Calculated properties

1. amorphous In-Ga-Zn oxide (In:Ga:Zn = 2:1:3), Zn atom (bonded to 5 O at 1.95 to 2.25 Å), defect-free, quenched sample 4: r2SCAN (remark: such values missed their lab check; a learned potential made the glass) C_Q(⁶⁷Zn) 27.2 MHz, quadrupole asymmetry parameter η 0.27
2. amorphous oxide with a metal composition of In:Ga:Zn = 1:3:2, Zn atom (bonded to 5 O; 3.85 Å from the defect) at an O vacancy holding one H (charge -1; as H on metal; the missing O was bonded to 2 Ga and 2 Zn; nearest metals Ga at 1.8 Å, Zn at 2.2 Å, Ga at 2.4 Å, Zn at 3.3 Å and Ga at 3.6 Å): r2SCAN (remark: such values missed their lab check; a learned potential made the glass; metals trap two of the electrons, and in HSE06 such forms are almost never as stable as charge +1) C_Q(⁶⁷Zn) -15.0 MHz, quadrupole asymmetry parameter η 0.79
3. amorphous In-Zn mixed oxide with a molar In-to-Zn ratio of 1:2, Zn atom (bonded to 4 O; 2.51 Å from the defect) at interstitial H (charge -1; as a hydroxyl; nearest metals Zn at 2.3 Å, In at 2.4 Å, Zn at 2.5 Å, Zn at 2.6 Å and In at 3.1 Å): LAK on r2SCAN geometries (remark: such values missed their lab check; a learned potential made the glass; it may ionize in a larger cell; metals trap two of the electrons, and in HSE06 such forms are almost never as stable as charge +1; includes a lasting rearrangement of the glass) C_Q(⁶⁷Zn) 14.4 MHz
4. amorphous In-Zn mixed oxide with a molar In-to-Zn ratio of 1:5, Zn atom (neighbours O at 1.95, 1.96 and 2.03 Å; H at 1.68 Å; nearest metal Zn at 2.98 Å; 1.68 Å from the defect) at an O vacancy holding one H (charge +1; as H on metal; the missing O was bonded to 2 In and 2 Zn; nearest metals Zn at 1.9 Å, In at 2.2 Å, In at 2.4 Å, Zn at 2.7 Å and Zn at 3.6 Å): HSE06 on r2SCAN geometries (remark: such values missed their lab check; a learned potential made the glass) C_Q(⁶⁷Zn) 13.4 MHz, quadrupole asymmetry parameter η 0.64
5. amorphous Ga-Zn mixed oxide with a molar Ga-to-Zn ratio of 2:1, Zn atom (bonded to 4 O; 2.59 Å from the defect) at an O vacancy holding one H (charge +1; as H on metal; the missing O was bonded to 2 Ga and 2 Zn; nearest metals Ga at 1.7 Å, Ga at 2.2 Å, Zn at 2.5 Å, Zn at 2.5 Å and Zn at 2.9 Å): r2SCAN (remark: such values missed their lab check; a learned potential made the glass) C_Q(⁶⁷Zn) 25.3 MHz, quadrupole asymmetry parameter η 0.48
6. amorphous In-Zn mixed oxide with a molar In-to-Zn ratio of 1:3, Zn atom (bonded to 4 O; 3.12 Å from the defect) at interstitial H (charge -1; as a hydroxyl; nearest metals Zn at 2.5 Å, Zn at 2.6 Å, Zn at 2.7 Å, Zn at 2.7 Å and In at 2.9 Å): r2SCAN (remark: such values missed their lab check; a learned potential made the glass; it may ionize in a larger cell; metals trap two of the electrons, and in HSE06 such forms are almost never as stable as charge +1; includes a lasting rearrangement of the glass) C_Q(⁶⁷Zn) 24.1 MHz, quadrupole asymmetry parameter η 0.59
7. amorphous Ga-Zn mixed oxide with a molar Ga-to-Zn ratio of 1:2, Zn atom (bonded to 4 O at 1.91 to 2.06 Å) (the 3rd highest in coupling of 3 such), melt-quench model no. 4, without defects: HSE06 on r2SCAN geometries (remark: such values missed their lab check; a learned potential made the glass) C_Q(⁶⁷Zn) -23.7 MHz
8. amorphous Ga-Zn mixed oxide with a molar Ga-to-Zn ratio of 1:1, Zn atom (bonded to 4 O; 3.72 Å from the defect) at an O vacancy holding one H (charge +1; as H on metal; the missing O was bonded to 1 Ga and 3 Zn; nearest metals Ga at 1.9 Å, Zn at 2.1 Å, Zn at 2.7 Å, Ga at 2.8 Å and Zn at 3.1 Å): HSE06 on r2SCAN geometries (remark: such values missed their lab check; a learned potential made the glass) C_Q(⁶⁷Zn) -15.9 MHz
9. amorphous oxide with a metal composition of In:Ga:Zn = 3:2:1, Zn atom (bonded to 4 O; 3.99 Å from the defect) at an O vacancy holding one H (charge -1; as H on metal; the missing O was bonded to 2 In, 1 Ga and 1 Zn; nearest metals Ga at 1.9 Å, Zn at 2.1 Å, In at 2.2 Å, In at 2.4 Å and In at 3.6 Å): HSE06 on r2SCAN geometries (remark: such values missed their lab check; a learned potential made the glass; it may ionize in a larger cell; metals trap two of the electrons, and in HSE06 such forms are almost never as stable as charge +1) C_Q(⁶⁷Zn) 22.9 MHz
10. amorphous oxide with a metal composition of In:Ga:Zn = 1:3:6, Zn atom (bonded to 4 O at 1.93 to 2.05 Å), melt-quench model no. 5, without defects: r2SCAN (remark: such values missed their lab check; a learned potential made the glass) C_Q(⁶⁷Zn) -16.2 MHz, quadrupole asymmetry parameter η 0.69
11. amorphous Ga-Zn mixed oxide with a molar Ga-to-Zn ratio of 1:5, Zn atom (bonded to 4 O at 1.92 to 2.03 Å), melt-quench model no. 6, without defects: HSE06 on r2SCAN geometries (remark: such values missed their lab check; a learned potential made the glass) C_Q(⁶⁷Zn) 11.2 MHz
12. amorphous In-Ga-Zn oxide (In:Ga:Zn = 4:2:3), Zn atom (bonded to 4 O; 3.39 Å from the defect) at an O vacancy with one H 2.7 Å away (charge -1; as H on metal; the missing O was bonded to 1 In, 1 Ga and 1 Zn; the metals nearest to the vacant site are Zn at 1.8 Å, In at 1.8 Å, In at 2.8 Å, In at 2.9 Å and Ga at 3.1 Å): r2SCAN (remark: such values missed their lab check; a learned potential made the glass; metals trap two of the electrons, and in HSE06 such forms are almost never as stable as charge +1) C_Q(⁶⁷Zn) 18.1 MHz, quadrupole asymmetry parameter η 0.79
13. amorphous Ga-Zn oxide (Ga:Zn = 5:1), Zn atom (bonded to 4 O; 3.96 Å from the defect) at an O vacancy holding two H (charge +2; as one H on metal and a hydroxyl; the missing O was bonded to 3 Ga; nearest metals Ga at 1.6 Å, Ga at 2.6 Å, Ga at 3.0 Å, Ga at 3.3 Å and Ga at 3.3 Å): LAK on r2SCAN geometries (remark: such values missed their lab check; a learned potential made the glass) C_Q(⁶⁷Zn) 37.9 MHz
14. amorphous oxide with a metal composition of In:Ga:Zn = 3:1:1, Zn atom (with a share of the trapped electrons; neighbours O at 1.96, 1.97 and 2.18 Å; nearest metal Zn at 2.51 Å; 1.55 Å from the defect) at an O vacancy with one H 2.1 Å away (charge -1; as H on metal; the missing O was bonded to 1 In and 3 Zn; the metals nearest to the vacant site are Zn at 1.6 Å, Zn at 1.9 Å, In at 2.0 Å, Zn at 2.7 Å and Zn at 3.3 Å): r2SCAN (remark: such values missed their lab check; a learned potential made the glass; it may ionize in a larger cell; metals trap two of the electrons, and in HSE06 such forms are almost never as stable as charge +1) C_Q(⁶⁷Zn) 19.5 MHz, quadrupole asymmetry parameter η 0.18